With PBEsol ΔSCF on r2SCAN+rVV10 geometries, we obtain for a surface Mo atom (bonded to H, O and 10 Mo; 1.2 Å below the adsorbate-free surface's top heavy atom) beside reacted MeSH (split into CH3S (on Mo) and H (on Mo)) on Mo(110), with half a layer of O in threefold hollows (2×1) (coverage 0.89 per nm²) (remark: its lab check passed, but had no case like this; other products may be lower) a Mo 3d5/2 binding energy (referenced to the Fermi level, calibrated to one measured line) of 228.01 eV and a Mo 3d5/2 relative binding energy (substrate line set to zero) of 0.12 eV.